Computed values

According to ωB97M-V//ωB97X-D3(BJ), gaseous Mn(CO)3⁻ (triplet, anion of: tricarbonylmanganese) (remark: the singlet is spin-contaminated, so the true gap may differ much; a ground state's spin is unsure; spin-contaminated) has an electronic energy of the singlet relative to the triplet of 0.29 eV.
According to ωB97M-V//ωB97X-D3(BJ), gaseous Sb(SH) (name: (sulfanyl)antimony) (remark: the singlet is spin-contaminated, so the true gap is probably about twice this) has an electronic energy of the singlet relative to the triplet of 0.18 eV.
At the r2SCAN-D4//ωB97X-D3(BJ) level, gaseous Ta(NtBu)⁻ (triplet, anion of: (tert-butylimido)tantalum) (remark: the singlet is spin-contaminated, so the true gap is probably about twice this) shows an electronic energy of the singlet relative to the triplet of 0.12 eV.
According to r2SCAN-D4//ωB97X-D3(BJ), gaseous MoFCl4⁻ (triplet, anion of: tetrachlorofluoromolybdenum) (remark: the singlet is spin-contaminated, so the true gap is probably about twice this) has an electronic energy of the singlet relative to the triplet of 0.36 eV.
At the r2SCAN-D4//ωB97X-D3(BJ) level, gaseous CoCl(CO)2 (name: dicarbonylchlorocobalt) (remark: the singlet is spin-contaminated, so the true gap is probably about twice this) shows an electronic energy of the singlet relative to the triplet of 0.46 eV.
At the r2SCAN-D4//ωB97X-D3(BJ) level, gaseous TaH2F (name: fluorodihydridotantalum) (remark: the singlet is spin-contaminated, so the true gap is probably about twice this) shows an electronic energy of the singlet relative to the triplet of 0.13 eV.
According to r2SCAN-D4//ωB97X-D3(BJ), gaseous Mo(NtBu)Br⁺ (triplet, cation of: bromo(tert-butylimido)molybdenum) (remark: the singlet is spin-contaminated, so the true gap is probably about twice this) has an electronic energy of the singlet relative to the triplet of 0.26 eV.
At the PBE0-D3(BJ)//ωB97X-D3(BJ) level, gaseous IrF2(OH) (name: difluoro(hydroxo)iridium) shows an electronic energy of the singlet relative to the triplet of 0.18 eV.
According to r2SCAN-D4//ωB97X-D3(BJ), gaseous ReOF2⁺ (triplet, cation of: difluorooxorhenium) (remark: the singlet is spin-contaminated, so the true gap may differ much; a ground state's spin is unsure) has an electronic energy of the singlet relative to the triplet of 0.03 eV.
At the r2SCAN-D4//ωB97X-D3(BJ) level, gaseous NbO(OH) (name: hydroxooxoniobium) (remark: the singlet is spin-contaminated, so the true gap is probably about twice this) shows an electronic energy of the singlet relative to the triplet of 0.18 eV.
According to PBE0-D3(BJ)//ωB97X-D3(BJ), gaseous SeBr⁺ (triplet, cation of: selenium monobromide) (remark: the singlet is spin-contaminated, so the true gap is probably about twice this) has an electronic energy of the singlet relative to the triplet of 0.30 eV.
At the ωB97M-V//ωB97X-D3(BJ) level, gaseous WS (name: tungsten monosulfide) (remark: the singlet is spin-contaminated, so the true gap is probably about twice this; a ground state's spin is unsure) shows an electronic energy of the singlet relative to the triplet of 0.41 eV.
According to B2GP-PLYP-D3(BJ)//ωB97X-D3(BJ), gaseous IrI (name: iridium monoiodide) (remark: the singlet is spin-contaminated, so the true gap is probably about twice this) has an electronic energy of the singlet relative to the triplet of 0.37 eV.
At the ωB97M-V//ωB97X-D3(BJ) level, gaseous MoSCl2 (name: dichlorosulfidomolybdenum) (remark: the singlet is spin-contaminated, so the true gap is probably about twice this) shows an electronic energy of the singlet relative to the triplet of 0.27 eV.
According to r2SCAN-D4//ωB97X-D3(BJ), gaseous ZrMeF (name: fluoro(methyl)zirconium) (remark: the singlet is spin-contaminated, so the true gap may differ much; a ground state's spin is unsure) has an electronic energy of the singlet relative to the triplet of 0.09 eV.
According to PBE0-D3(BJ)//ωB97X-D3(BJ), gaseous RhS⁻ (triplet, anion of: rhodium monosulfide) (remark: the singlet is spin-contaminated, so the true gap is probably about twice this) has an electronic energy of the singlet relative to the triplet of 0.26 eV.